Calculations on O9 Si2 Sn1 Zn3 in No. 5 with PBEsol (remark: doubtful) yield a harmonic mean of the directional hole effective masses of 1.932 m_0. Calculations on a sheet of ZrS2Br2 with r²SCAN+D3(BJ)-ATM yield an ionization potential (IP) of 6.4 eV. Calculations on Cd1 Cs2 Ge1 Te4 in No. 121 with HSE06 yield a cell parameter a of 9.244 Å, a lattice parameter c of 7.470 Å, a density of 5.001 g/cm³, an average nearest-neighbour interatomic distance of 2.926 Å and a minimum nearest-neighbour distance of 2.610 Å. Calculations on Ca1 Cd1 Cu4 Si2 Te8 in No. 38 with GAM (remark: doubtful: it includes the strain energy of another functional's geometry) yield an enthalpy of mixing ΔH_mix from the I-42m end members Cu2CaSiTe4 and Cu2CdSiTe4 of 5.016 meV atom⁻¹. Calculations on Cd1 K2 Sn1 in No. 63 with HSE06 yield a calculated maximum bandgap in the neighbourhood of the Fermi energy of 0.285 eV and a calculated energy separation between the highest filled and lowest empty states of 0.285 eV. With r²SCAN+rVV10, we obtain for a neutral vacancy on the niobium sublattice (V_Nb) in Ca2 Cr1 Nb1 O6 in No. 14 (supercell size: 40 atoms) (remark: not the ground state) a M_tot per cell of 7 μ_B and a highest spin magnetic moment among all atomic sites of 1.704 μ_B. With r2SCAN, we obtain for a (001) slab of Ir2 Rh1 in No. 141 (17.2 Å thick film) a density of states within about 0.2 eV of the Fermi energy of 1.042 states/eV per atom. With HSE06, we obtain for a (10-10) slab of Al2 Ir1 in No. 189 (18.4 Å thick film) (remark: doubtful: it includes the strain energy of another functional's geometry) a surface formation energy of 2.1 J/m^2.